{"compound": "O vacancy close to the Si(001)/HfSiO4 interface", "system": "defect 5.6 Å deep in amorphous HfSiO4 from its interface (no. 1) with the top surface of (001)-oriented Si, at a site with bonds to 1 Hf and 1 Si", "method": "r2SCAN", "remark": "one site in one model; one charge is only metastable; not converged with the cell's size; a lower structure may be missing; the same calculation in HSE06 missed its lab check", "Fermi energy relative to the Si VBM at which charge states +2 and +1 are equally stable [eV]": -0.39, "Fermi energy relative to the Si VBM at which charge states +2 and 0 are equally stable [eV]": -0.43}
{"compound": "Si(001) surface covered with Si4O5N2", "system": "Si dangling bond (backed by three Si, a model of the Pb1 centre) with Al in place of the Si near the interface, Si side of interface 2, d = 1.1 Å", "method": "HSE06", "remark": "one site in one model; this method missed its lab check", "Fermi energy relative to the Si VBM at which charge states +2 and 0 are equally stable [eV]": 0.37}
{"compound": "In on Si's site near the interface of Si3N4 on Si(001)", "system": "3.9 Å into the Si from interface 1", "method": "HISS", "remark": "one site in one model; a metastable level in HSE06; the same calculation in HSE06 missed its lab check", "Fermi energy relative to the Si VBM at which charge states +1 and 0 are equally stable [eV]": 0.67, "Fermi energy relative to the Si VBM at which charge states 0 and -1 are equally stable [eV]": 0.25}
{"compound": "N on Si's site near the interface of SiO2 on Si(001) (model 3)", "system": "Si side of interface 1, d = 3.9 Å", "method": "r2SCAN", "remark": "one site in one model; one charge is only metastable; the same calculation in HSE06 missed its lab check", "Fermi energy relative to the Si VBM at which charge states +1 and 0 are equally stable [eV]": -0.29}